{"formula": "CrNiIr₂ intermetallic", "sg": "I4/mmm, no. 139", "xc": "DFT (r2SCAN)", "unscreened intraband plasma energy [eV]": 5.82, "minimum unscreened plasma energy over polarizations [eV]": 5.41, "−Re(ε)/Im(ε) at a wavelength of 633 nm": 0.13, "total solar absorptance of an opaque surface [%]": 30, "visible light transmission (VLT) through a 10 nm film [%]": 12, "hyperbolic window width [eV]": 0.00}